Compound; Symmetry; Functional; Formation energy [eV/atom]; experiment
Tb₂NiMnO₆; P2₁/c; r²SCAN+U; -2.89; -
LiNbN₂; I4₁md; r²SCAN+rVV10; -1.16; -
Co2TeO6; P-31m; r²SCAN+U; -1.11; -
Gd₄C₂H₂Se; R3m; r²SCAN; -0.84; -
Ta2N; P-3m1; r²SCAN; -0.91; Ta2N (phase not stated): formation enthalpy = -270.9 kJ/mol (298 K)
Ba4Fe3ZrO12; P4/mmm; r²SCAN; -2.54; -
tavorite-type Fe(SO₄)(OH); -; r²SCAN+U; -1.54; -
RaCrSi₂O₆; P4/mmm; r²SCAN+U; -2.98; -
NaIrAsO6; P312; r²SCAN; -1.17; -
V₃Os; Pm3̄n; PBE; -0.33; -
AgCrS₂; Fd3̄m; r²SCAN; -0.66; -
rocksalt LaN; -; BEEF-vdW; -1.29; formation enthalpy = -72 kcal/mol (NaCl type)
KTlCl4; I41/a; r²SCAN; -1.37; -
BeH₂; I4̄2d; r²SCAN; -0.09; BeH2 (amorphous): formation enthalpy = -0.0656 eV/atom
scheelite-type TlReO₄; -; r²SCAN; -1.66; -
vacancy-ordered double perovskite Cs₂TeBr₆; -; r²SCAN+rVV10; -1.25; -